1. cubic InAl3P4 (space group P-43m, no. 215), tantalum substitutional on indium, alloy with ordered site occupancies: DD-RSH-CAM shortest Ta–P separation, defect charge +2 2.40 Å, distance of the Ta atom from the lattice site, charge +2 0.02 Å, shortest Ta–P separation, defect charge +1 2.42 Å, distance of the Ta atom from the lattice site, charge +1 0.02 Å, shortest Ta–P separation, defect charge 0 2.44 Å, distance of the Ta atom from the lattice site, charge 0 0.01 Å